r²SCAN+rVV10 on rev-vdW-DF2 geometries predicts that an ordered monolayer of the sulfonic acid C8H18O3S (R-SO3H → RSO3* + H*, R = octyl, H* on a surface anion) on bare β-Ga2O3(010) (4.37 molecules per nm², 3 per cell) (remark: this kind of calculation missed its lab check; such changes were mostly too negative) has a work function change upon coating (vacuum level shift, no band bending) of -1.18 eV.

ωB97M-V/SMD//B3LYP-D4 gives neutral Si–O bond hydrolysis in Si(OH)2F–OSiH3 (SiO2 cluster model) in water (1 further explicit water, in pure water, associative path) (remark: this method missed its lab check) an overall free-energy barrier ΔG‡ (25 °C, largest climb from the reactants or any earlier minimum) of 80.7 kJ/mol and a log10 of the per-bond transition state theory rate in s⁻¹ at 25 °C in pure H2O of -1.3.

r²SCAN+rVV10 predicts that Zn adatom on a free-standing 1H-MoTe2 monolayer with a V_Te2 column vacancy (top and bottom Te of the same column missing) (where it lands, in a periodic sheet of 61 atoms) has an absolute HOMO level on the vacuum scale, atom side of -4.79 eV and a LUMO energy relative to the vacuum level on the atom's side of -4.22 eV.

r²SCAN + one-dimensional multiphonon theory with HSE06 coupling predicts that a Ca-on-Ga substitution adjacent to a Mn-on-Ga substitution in gallium mononitride (net spin 3 μB at charge 0 and 4 μB at charge -1) (remark: such values missed their lab check badly, and real capture can be far faster) has a direct NMP electron capture cross section, 300 K, charge state 0 of 2.3e-17 cm².

r²SCAN with semicore states gives a Zn atom (bonded to 4 O at 1.93 to 2.26 Å) in amorphous In-Zn oxide (In:Zn = 1:3) (defect-free, quenched sample 5) (remark: such values missed their lab check; a learned potential made the glass) a C_Q (e²qQ/h) of ⁶⁷Zn of 38.8 MHz.

HSE06 on r²SCAN+rVV10 geometries predicts that monoclinic P21/c ZrO2 with uncompensated V_O on 1.56% of the O sites (clamped to the polar phase's (001) plane at -2% biaxial strain, in its own lowest orientation, Zr32O63 cell) (remark: not checked against measurements) has a relative energy (polar Pca2_1 film = 0) of -43.3 meV per formula unit.

r²SCAN+rVV10 gives the reaction Zr(NEtMe)4 → Zr(NEtMe)3* + NEtMe* (dissociative adsorption) on unpassivated Si(100) with a p(2×2) buckled-dimer reconstruction (1.18 nm² cell) (remark: not checked against measurements) an initial-state adsorption energy ΔE_ads (negative if energetically favourable) of -4.32 eV, an energy of reaction from isolated reactants to product of -3.11 eV and an energy of reaction from the separated reactants to the product, minimized over the sites tried of -5.31 eV.

PBEsol on HSE06+D3(BJ) geometries gives Cl on S's site with added H (charge +1; spin moment 1 μB; 0.6 Å into the monolayer MoS2 from the interface; nearest its centre are Cl at 1.4 Å, H at 1.4 Å and O at 1.9 Å) in a stack of amorphous HfO2 film on a monolayer of MoS2 (remark: atoms' shifts narrowly missed their lab check; one small model of the interface) an initial-state S 2p binding energy shift due to the defect, for a single atom 3.2 Å from the defect centre of 0.15 eV, an initial-state S 2p binding energy shift due to the defect, for a single atom 3.9 Å from the defect centre of 0.11 eV, an initial-state Hf 4f binding energy shift due to the defect, for a single atom 4.0 Å from the defect centre of 0.44 eV, an initial-state O 1s binding energy shift due to the defect, for a single atom 4.1 Å from the defect centre of 0.19 eV, an initial-state Mo 3d binding energy shift due to the defect, for a single atom 4.1 Å from the defect centre of -0.23 eV and an initial-state S 2p binding energy shift due to the defect, for a single atom 4.2 Å from the defect centre of 0.10 eV.

rev-vdW-DF2 predicts that the reaction Ti(CH3)Cl3* → TiCl3* + CH3* on Si-terminated C54-TiSi2(111) precovered with 10.3 Cl per nm² (1.36 nm² cell) (remark: this method missed its lab check on clean surfaces' barriers; the layer has a lower arrangement that the search missed; the surface itself rearranges; counts from the reactant's rearranged layer; may include a further rebuilding of the surface) has an E_TS relative to the gas-phase reactant of 0.86 eV.

r²SCAN+rVV10 gives a zero-bias (short-circuit) FE-Hf0.5Zr0.5O2(001) (Pca2_1) capacitor with two SrO-terminated SrVO3(001) contacts (8 cation planes thick, ordered alloy, cubic perovskite SrVO3 strained to fit the film, abrupt single-domain model, polarization counted from cubic fluorite) (remark: the same calculation in HSE06 missed its lab check; the electrode is strained by up to 6.8%; sensitive to spin) an electron Schottky barrier height with polarization pointing away from the interface of 1.54 eV, a φ_Bn at the interface where P points from the film into the electrode of 2.27 eV, a Φ_p (P pointing away from the interface) of 3.08 eV and a p-type Schottky barrier with polarisation pointing towards the interface of 2.34 eV.

r²SCAN predicts that an O atom (bonded to 1 In and 2 Ga; 2.72 Å from the defect) at interstitial H (charge -1; as H on metal; nearest metals Ga at 1.5 Å, Ga at 2.2 Å, Ga at 2.6 Å, Ga at 3.2 Å and Ga at 3.3 Å) in amorphous In-Ga oxide (In:Ga = 1:5) (remark: not checked against measurements; a learned potential made the glass; usually not the lowest form at this charge; without the cell's charged background, about 0.2 eV higher per unit of positive charge; with the core hole its sign may differ) has an initial-state O 1s binding energy relative to the average for oxygen in the defect-free film of -0.18 eV and an initial-state O 1s core-level shift (CLS) from the same atom's binding energy in the pristine structure of 0.07 eV.

harmonic transition-state theory on RPBE//rev-vdW-DF2 predicts that *Al(CH3)3Cl → *Al(CH3)2Cl + *CH3 on the Al-terminated (10-11) facet of Ni2Al3 (remark: no saddle, as the path falls straight to the products) has a base-10 logarithm of the forward reaction rate constant in s⁻¹ at 200 °C of 5.3, a base-10 logarithm of the forward reaction rate constant in s⁻¹ at 300 °C of 6.3, a base-10 logarithm of the forward reaction rate constant in s⁻¹ at 400 °C of 7.0 and a log10 of the site-normalized backward rate constant in s⁻¹ at unit coverages, 300 °C of 0.1.